Simulation summary

CaSc2In3 (P4/mmm) | HISS | calculated bandgap: 0.00 eV
ordered Mg0.2Cd0.4Zn0.4O (#160), under biaxial strain of +2% in the (10-10) plane | PBEsol | E_strain: 5.268 meV/atom | average in-plane stress (tensile positive): 3.144 GPa